Simulation summary

1. MgBeGe2P4 [I-4], -2.4% biaxial strain in the (001) plane: DFT-PBEsol (remark: doubtful) average electronic part of the relative permittivity 10.78, static refractive index n(0) averaged over directions 3.284
2. AsInS₃Se [P1, #1]: r2SCAN+D3(BJ) average electronic part of the relative permittivity 5.612, static refractive index n(0) averaged over directions 2.369
3. Ge₂HfO₈Pb [C2/m, #12]: DFT-PBEsol (remark: doubtful) average electronic part of the relative permittivity 5.521, Tr(κL)/3 at 300 K 11.95 W/m-K, mean phonon thermal conductivity κph at 300 K, excluding phonon-isotope scattering 12.03 W/m-K, static refractive index n(0) averaged over directions 2.350
4. Al₂O₁₁Si₂Sn₂ [P1̄, #2]: r2SCAN+D3(BJ) average electronic part of the relative permittivity 2.759, static refractive index n(0) averaged over directions 1.661
5. Lu₂O₃ [Pnma, #62], lattice fixed to that of Y₂O₃: r2SCAN+D3(BJ)-ATM average electronic part of the relative permittivity 4.443, static refractive index n(0) averaged over directions 2.108; vs expt.: unstrained Lu2O3 (Ia-3): electronic permittivity 4, refractive index 1.9349 (at 589 nm)
6. HfPtRuSb₂Ti [Cc, #9], ε_[010] = +1.6%, uniaxial: DFT-PBEsol (remark: doubtful) average electronic part of the relative permittivity 18.53, static refractive index n(0) averaged over directions 4.305
7. Cl₂LiTl [Cmcm, #63], (010) plane strained biaxially by -3%: DFT-PBEsol average electronic part of the relative permittivity 3.910, static refractive index n(0) averaged over directions 1.977
8. GeMgS₄Tl₂ [I4̄2m, #121]: DFT-r2SCAN (remark: doubtful) average electronic part of the relative permittivity 6.540, static refractive index n(0) averaged over directions 2.557
9. BeMg₃Se₄ [P4̄3m, #215]: SOGGA average electronic part of the relative permittivity 5.212, static refractive index n(0) averaged over directions 2.283, birefringence Δn (ne − no) 0.000
10. O₃SrTi [P2₁/m, #11]: DFT-r2SCAN average electronic part of the relative permittivity 3.351, static refractive index n(0) averaged over directions 1.831; vs expt.: O3SrTi (Pm-3m): refractive index 2.49 (average index); O3SrTi (perovskite, Pm-3m): electronic permittivity 5.2
11. Mg3HfTi2N6 [C2/m]: DFT-PBEsol (remark: doubtful) average electronic part of the relative permittivity 10.57, static refractive index n(0) averaged over directions 3.252
12. Li3H3As2 [Pm]: DFT (LDA) average electronic part of the relative permittivity 5.010, static refractive index n(0) averaged over directions 2.238
13. S₃Se₂TeTl₃Y₃ [Cm, #8]: DFT-r2SCAN average electronic part of the relative permittivity 7.188, static refractive index n(0) averaged over directions 2.681
14. SrBaMgPAs [Cmc21]: DFT-r2SCAN average electronic part of the relative permittivity 7.591, static refractive index n(0) averaged over directions 2.755
15. anatase O₂Ti [I4₁/amd, #141]: DFT-PBEsol average electronic part of the relative permittivity 6.662, static refractive index n(0) averaged over directions 2.581, birefringence Δn (ne − no) -0.112; vs expt.: electronic permittivity 6.25 (anatase, single crystal, from square of refractive index), refractive index 2.5 (anatase, rounded value), size of the birefringence 0.073 (anatase, at 589 nm, uniaxial negative)
16. AgCaLaSeTe₂ [Cmcm, #63]: DFT-PBEsol (remark: doubtful) average electronic part of the relative permittivity 9.902, static refractive index n(0) averaged over directions 3.147
17. La4Se3SPo2 [Cm]: DFT-r2SCAN average electronic part of the relative permittivity 7.505, static refractive index n(0) averaged over directions 2.740
18. CaSSe₃Zn₃ [P3m1, #156]: DFT-PBEsol average electronic part of the relative permittivity 6.279, static refractive index n(0) averaged over directions 2.506
19. AlGa₂O₇P [Cm, #8]: BLYP average electronic part of the relative permittivity 3.145, static refractive index n(0) averaged over directions 1.774
20. Ca₅Se₆Sr [C2/m, #12]: DFT-PBEsol average electronic part of the relative permittivity 5.766, static refractive index n(0) averaged over directions 2.401
21. BaCu2Se2 [I41/amd]: DFT-PBEsol average electronic part of the relative permittivity 6.573, static refractive index n(0) averaged over directions 2.564
22. InO₄P [Cmcm, #63], lattice fixed to that of BiPO₄: DFT-PBEsol (remark: doubtful) average electronic part of the relative permittivity 4.122, static refractive index n(0) averaged over directions 2.030; vs expt.: unstrained InO4P (orthorhombic, Cmcm): refractive index 1.608 (least principal value)
23. Ge₃Hf₃N₈ [R3̄m, #166]: r2SCAN+D3(BJ) average electronic part of the relative permittivity 7.651, static refractive index n(0) averaged over directions 2.766
24. La₂MgO₆Si [I4/m, #87], +2.4% equibiaxial strain in (001), other strain components zero: r2SCAN+D3(BJ)-ATM average electronic part of the relative permittivity 4.351, static refractive index n(0) averaged over directions 2.086, birefringence Δn (ne − no) 0.029